{"compound": "HfZrPt12In2", "space_group": "I4/mmm", "method": "GGA-PBEsol", "enthalpy of formation [eV atom⁻¹]": -0.8}
{"compound": "Li9NTe3", "space_group": "Pm-3m", "method": "GGA-PBEsol", "enthalpy of formation [eV atom⁻¹]": -0.8}
{"compound": "MoReS2Te2", "space_group": "Cm", "method": "HSE06+D3(BJ)", "remark": "doubtful: it includes the strain energy of another functional's geometry", "enthalpy of formation [eV atom⁻¹]": -0.5}
{"compound": "Hf3TiSe5Te3", "space_group": "P3m1", "method": "DFT-LDA", "remark": "doubtful: it includes the strain energy of another functional's geometry", "enthalpy of formation [eV atom⁻¹]": -1.1}